Computed values

1. Si–N bond cleavage by H₃PO₄ together with H₃O⁺ in the silicon nitride cluster model Si(NHSiH₃)₃-NH₂ in aqueous solution, 3 further explicit waters, etchant at 1 mol/L, its parts already together, associative path: ωB97M-V/C-PCM//B3LYP-D4 (remark: this method missed its lab check) ΔG of the product complex vs. separated reactants (25 °C) -85.2 kJ/mol
2. amorphous InGaZnO4 with 6.9 OH per nm², N atom (in C6H16HfN2; bonded to 2 C and Hf, and to Ga of the surface) of the adsorbed product of the step O-H* + O-Hf(NEtMe)3* → (O)2Hf(NEtMe)2* + HNEtMe (earlier: Hf(NEtMe)4 binds at O-H and loses NEtMe as HNEtMe), coverage 0.86 per nm²: r2SCAN+rVV10 (remark: one small patch, and a learned potential made the glass; the surface is metastable, as it has a lower form; the product may have lower forms) bonded N–C distance 1.48 angstrom, bonded N–Hf distance 2.35 angstrom, d(N–Ga_surf) 1.92 angstrom, height relative to the topmost heavy atom of the surface before adsorption 0.3 angstrom
3. freestanding (001)-oriented ZrO₂ thin film 3 cation layers thick, cut from the ferroelectric orthorhombic Pca2_1 phase, polar axis c, 1×2 cell, with 1 × (O²⁻ added on the positive face and O²⁻ taken off on the negative face) per 53 Å² cell: one-shot HSE06 on r2SCAN+rVV10 orbitals and geometries (remark: not checked against measurements; the bare film is only metastable; it may have no barrier to the lower form; only metastable) reaction energy per pair of charges placed on the surfaces, relative to the clean slab (negative if favourable) -2.072 eV, change in ionization potential relative to the bare film (from the bulk VBM, averaged over both surfaces) 0.57 eV
4. α-quartz SiO₂(0001) with 9.7 geminal SiOH/nm², band of the bend of OH bonded to Si (mixed with the symmetric Si-O stretch of OH bonded to Si; the lower in wavenumber of 2 such; one mode per cell) at the reacting site after the step O-H* + HfCl4 → O-HfCl3* + HCl, 1.4 nm² cell: PBEsol (remark: not checked against measurements; the product may have lower forms; less sure, as it couples to atoms that were held; rough, from few k-points) I_IR per cell (in-plane, x + y) 210 km/mol
5. GeO₂/Ge(001), Ge atom (bonded to 3 Ge at 2.46 to 2.52 Å; 0.0 Å from the defect's centre; 0.6 Å into the Ge from the interface) at a Ge dangling bond (backed by three Ge) (charge -1; 0.6 Å into the Ge from the interface) in a stack: HSE06 ΔSCF (remark: atoms' shifts narrowly missed their lab check; one small model of the interface) change in the same atom's Ge 2p binding energy on introducing the defect -0.99 eV
6. clean GaAs(110) surface, reaction Ga(CH3)3(g) → Ga(CH3)2* + CH3* (dissociative adsorption; Ga(CH3)2 goes to the As atom and CH3 to the Ga atom) at two bonded surface atoms (bare Ga and bare As), 1.35 nm² cell: r2SCAN+rVV10 (remark: not checked against measurements) E_ads of the unreacted molecule (negative = bound) -0.98 eV
7. cubic Y2O3 (Ia-3), Bi on Y's site, on the Y site with 6 O neighbours at a mean 2.28 Å, net spin 0 μB at charge 0 and 1 μB at charge -1: HISS (remark: one charge is never the lowest (negative U); such values missed their lab check) Franck–Condon shift d_FC in charge state 0, from the geometry of charge state -1 1.44 eV, S_HR in charge state 0, from the geometry of charge state -1 57, effective mode energy in charge state 0, one-dimensional 0/-1 configuration coordinate 22 meV, Franck–Condon shift d_FC in charge state -1, from the geometry of charge state 0 1.20 eV, S_HR in charge state -1, from the geometry of charge state 0 52, effective mode energy in charge state -1, one-dimensional 0/-1 configuration coordinate 19 meV
8. Rh(acac)3(ads) → Rh(acac)2(ads) + acac(ads) on CH₃-precovered Rh(211) (0.6 CH₃/nm²), 1.78 nm² cell, acac: acetylacetonate: harmonic transition-state theory on rev-vdW-DF2 (remark: this method missed its lab check on clean surfaces' barriers; any barrier to entering the layer is left out; DFT didn't follow the whole path; may be too fast, as any rise to the separated fragments isn't counted) log10(reaction probability per collision from the gas) at 300 °C, site blocking by the layer ignored 0.0
9. unmodified NiAl (110) surface, ordered monolayer of the carboxylic acid C12H22O2 (R-COOH → RCOO* + ½ H2, R = undec-10-enyl), 3.46 molecules per nm², 2 per cell: r2SCAN+rVV10 on rev-vdW-DF2 geometries (remark: this kind of calculation missed its lab check; such changes were mostly too negative) work-function modification Δϕ due to the coating -1.50 eV
10. trigonal V₂N (P-31m, #162), oxygen trapped by the vanadium vacancy, O next to 5 V and 2 N, including the vacancy's formation, O taken from O2 gas, removed V referred to the pure element: PBEsol on rescaled r2SCAN geometries (remark: not checked against measurements) solution energy E_sol excluding zero-point energy -0.41 eV, solution energy including r2SCAN zero-point energy -0.37 eV
11. ZB InP, Fe incorporated on the In sublattice, neutral, 5 unpaired electrons: PBEsol (partly with r2SCAN force constants) + T-matrix (remark: not checked against measurements; leaves out scattering by the defect's spin or reorientation) ν_res, lowest resonant scattering frequency of phonons, sharp or broad, from phase shifts 2.8 THz
12. (-111) surface of monoclinic HfO₂, hydroxylated with 2.3 terminal and 2.3 bridging OH plus 2.3 H₂O per nm², reaction O-H* + MoO2Cl2 → O-MoO2Cl* + HCl (first ligand exchange), 1.31 nm² cell: r2SCAN+rVV10 (remark: other bonds change too; the saddle covers only part of the step) change in outward electric dipole moment per cell on forming the activated complex from the unreacted surface -0.71 e Å
13. hexagonal ZrB₂ (P6/mmm, #191), vanadium hopping between interstitial positions: r2SCAN (remark: not checked against measurements) migration barrier within the (001) plane 1.09 eV, migration energy for three-dimensional diffusion 1.22 eV
14. Hf (P63/mmc), Pd migration by the interstitial mechanism: optB86b-vdW on r2SCAN geometries (remark: not checked against measurements; activation energies built on it missed their lab check) migration barrier within the (001) plane 0.03 eV, migration energy for three-dimensional diffusion 0.10 eV
15. Ta4N3 (I4/mmm), Mo on Ta's site, vacancy-ordered rock-salt structure, the lowest of the inequivalent sites: optB86b-vdW on r2SCAN geometries (remark: not checked against measurements) dissolution energy of Mo with elemental bulk Mo and Ta as reference states 0.99 eV
16. (01-12) GaF₃ with one additional GaF₃ unit, ligand transfer F* + HCl → Cl* + HF, which hands Cl to the added Ga atom (originally bonded to 6 F), 2.01 nm² cell: r2SCAN+rVV10 (remark: this method missed its lab check on barriers; a barrierless path may exist; a surface atom is also pulled from its site; the product has a lower form; the saddle may be that of another motion) effective barrier including desorption, defined as the largest rise from any state to a later state 1.47 eV
17. an O vacancy with added H near the interface of amorphous Al2O3 on amorphous SiO2, 1.7 Å into the amorphous SiO2 from interface 1: r2SCAN (remark: one site in one model; the same calculation in HSE06 missed its lab check) E_t − E_v (+1/-1), a-Al₂O₃ 4.00 eV
18. wurtzite ZnO (P63mc), Te on O's site, charge +1, spin 1/2, about C1 symmetry, nucleus: Zn with 3 O at 1.93 to 1.94 Å and 1 Te at 2.53 Å, 2.53 Å from the atom with the most spin: DD-PBE0 on HSE06 geometries (remark: the isotropic part lacks core polarization) ⁶⁷Zn isotropic hyperfine interaction A_iso -8.96 MHz, axial component (A∥ − A_iso)/2 of the ⁶⁷Zn hyperfine tensor 3.07 MHz
19. wurtzite BeO (P63mc), Bi on Be's site: r2SCAN net atomic charge of Bi from Bader analysis, defect charge state -3 -0.54 e, net atomic charge of Bi from Bader analysis, defect charge state -4 -1.14 e, net atomic charge of Bi from Bader analysis, defect charge state -5 -1.77 e
20. β-Ga₂O₃ (C2/m, #12), Ca incorporated on the Ga sublattice, charge 0, spin 1/2, on the Ga site with 6 O at a mean 2.00 Å, about C1 symmetry, nucleus: Ca with 6 O at 2.14 to 2.32 Å, part of the defect, 2.32 Å from the atom with the most spin: PBEsol on HSE06 geometries (remark: the isotropic part lacks core polarization) a_iso for calcium-43 1.89 MHz, anisotropic ⁴³Ca hyperfine constant b (A∥ = a + 2b) -0.15 MHz
21. Mn on the Ti site at the (101) twin boundary in C54 TiSi₂, one solute atom per 0.80 nm², with a the shortest axis and c the longest: r2SCAN (remark: not checked against measurements) E_seg,min (from a substitutional site in bulk TiSi₂, negative if bound) -0.06 eV
22. a-In-Ga-O (cation ratio In:Ga = 1:1), O atom (bonded to 4 In; 2.52 Å from the defect) at an O vacancy holding one H (charge -1; as H on metal; the missing O was bonded to 4 In; nearest metals In at 2.0 Å, In at 2.1 Å, In at 2.3 Å, In at 2.4 Å and In at 3.8 Å): r2SCAN (remark: not checked against measurements; a learned potential made the glass; it may ionize in a larger cell; metals trap two of the electrons, and in HSE06 such forms are almost never as stable as charge +1; without the cell's charged background, about 0.2 eV higher per unit of positive charge; with the core hole its sign may differ) initial-state O 1s core-level shift (CLS) from the mean O binding energy in the defect-free film 0.25 eV, change in the atom's initial-state O 1s binding energy on introducing the defect 0.23 eV
23. hydrolytic Si–N scission by the acid H₃O⁺(aq) in a SiF₃-N(SiH₃)₂ cluster representing silicon nitride, 1 further explicit water, etchant at 1 mol/L, associative path: ωB97M-V/SMD//B3LYP-D4 (remark: this method missed its lab check; with so few waters the separated reactants lie too high, so the etchant seems too reactive) Gibbs free energy of the reactant complex relative to the separated reactants at 25 °C 32.2 kJ/mol, Gibbs energy of activation Δ‡G for TS1 measured from the isolated reactants (formation of the Si-O bond, 25 °C) 83.2 kJ/mol, relative free energy ΔG of the adduct IM1 at 25 °C (separated reactants taken as zero) 74.7 kJ/mol, Gibbs energy ΔG of transition state 2 (transfer of hydrogen) relative to the infinitely separated reactants at 25 °C 86.5 kJ/mol, G_rel of intermediate 2 (adduct, 25 °C, reference: reactants at infinite separation) 38.4 kJ/mol, relative Gibbs energy of TS3 (Si-N scission and H transfer, 25 °C, separated reactants = 0) 55.7 kJ/mol
24. W(110)/monoclinic HfO₂(010)/W(110) with an excess of 5.6 O atoms nm⁻², W atom (bonded to 1 H at 1.90 Å, 1 O at 2.30 Å and 7 W at 2.63 to 3.12 Å; bonded to the added H; in the electrode's outer plane) at interstitial H (1.3 Å outside the electrode's outer plane) in a stack: PBEsol ΔSCF on r2SCAN geometries (remark: atoms' shifts narrowly missed their lab check; one small model of the interface) W 4f7/2 BE (vs. E_F, calibrated to one measured line) 31.16 eV, W 4f XPS chemical shift from the mean line of the electrode interior in the defect-free stack 0.02 eV, initial-state W 4f CLS vs. the mean electrode-interior line without the defect 0.16 eV, core-hole relaxation part of the W 4f chemical shift with respect to the average line inside the electrode in the pristine structure -0.14 eV
25. intermediate in the aqueous oxidation of the Ge-Si bond of GeH(SiH3)(OH)-SiH3 (a cluster model of SiGe) by H2O2 with NH3, 3 further explicit waters, etchant at 1 mol/L, its parts already together, multistep oxidation; at this point: with the bond whole: B3LYP-D4/C-PCM internuclear distance of the scissile Ge–Si bond to the leaving group 2.407 angstrom
26. reactant complex of the gas-phase oxidative addition Ru(cod)(CO)2 + H2O → RuH(cod)(OH)(CO)2, singlet; cod: 1,5-cyclooctadiene: PBE0-D3(BJ)//ωB97X-D3(BJ) (remark: not checked against measurements) enthalpy relative to the separated reactants at 298 K -24.6 kJ/mol
27. an O vacancy with added N near the interface of La-doped HfO2/SiO2 on Si(001), 0.2 Å into the amorphous HfO2 from interface 2, the first interface of SiO2 with HfO2: HISS (remark: one site in one model; the same calculation in HSE06 missed its lab check) (0/-1) charge transition level above the Si VBM 0.01 eV
28. N-on-O substitutional defect near the amorphous Al₂O₃/amorphous InGa₃Zn₂O₈ heterointerface, 6.3 Å into the amorphous InGa3Zn2O8 from interface 1, at a site bonded to 1 Ga + 2 In + 1 Zn: HISS (remark: one site in one model; includes a wider rearrangement of the stack; not converged with the cell's size; an unsure charge correction; its depth differs with its charge; the same calculation in HSE06 missed its lab check) effective correlation energy U_eff at charge state +2 -0.92 eV
29. polar orthorhombic (Pca21) ZrO2 with Mg on 6.25% of the cation sites and W on 6.25% of the cation sites, stress-free, one quasi-random Zr28Mg2W2O64 cell, single domain, axis 1 the long one and 3 along the polarization as counted from fluorite: PBEsol (remark: not checked against measurements) 33 component of the piezoelectric strain tensor d -2.6 pm/V, 31 component of the piezoelectric strain tensor d -4.8 pm/V, 32 component of the piezoelectric strain tensor d -2.6 pm/V, 15 component of the piezoelectric strain tensor d -4.3 pm/V, 24 component of the piezoelectric strain tensor d 10.2 pm/V, d33,f (clamped film, along c) -4.74 pm/V
30. gas-phase reaction HfCl4 + B(OH)(OSiH3)2 → Hf(OB(OSiH3)2)Cl3 + HCl, second reactant: a molecular model of boron's hydroxyl; surface modeled: silica: PBE0-D3(BJ)//ωB97X-D3(BJ) (remark: not checked against measurements; the new group bends back onto the metal, which a surface may not allow) enthalpy of reaction at 298 K 4.7 kJ/mol
31. monoclinic WO₃ (P2₁/c, #14), Mn interstitial: HSE06 (remark: a lower state may be missing; a less sure level; less sure for a partly filled d or f shell; the host's gap is unsure; this method missed its lab check) transition level (3+/4+) above E_v 1.24 eV, transition level (3+/4+) below E_c 1.93 eV, triple donor level (2+/3+) above E_v 1.50 eV, triple donor level (2+/3+) below E_c 1.67 eV
32. cubic CeO₂, vacant O site, net spin 0 μB at charge +2 and 1 μB at charge +1: DD-r2SCAN generalized coordinate change ΔQ, charge states +2/+1 1.14 amu^½ Å, max. atomic displacement, +2/+1 0.10 angstrom